HSE06 gives a La₂Rh₂Pd(101) slab (P4/mbm, tetragonal) (thickness t = 12.0 Å) a calculated band-gap energy of 0.00 eV.